Computed values

r²SCAN+rVV10 predicts that Pd on Sb's site in BiSbTe3 [P2/m] (an ordered alloy) has a distance from the Pd atom to its nearest neighbour, Te (charge 0) of 2.73 Å, a displacement of the Pd atom from the lattice site (charge 0) of 0.24 Å, a distance from the Pd atom to its nearest neighbour, Te (charge -1) of 2.69 Å, a displacement of the Pd atom from the lattice site (charge -1) of 0.25 Å, a distance from the Pd atom to its nearest neighbour, Te (charge -3) of 2.63 Å and a displacement of the Pd atom from the lattice site (charge -3) of 1.63 Å.
HSE predicts that the Pd_i defect in CdTe has a distance from the Pd atom to its nearest neighbour, Te (charge +1) of 2.69 Å.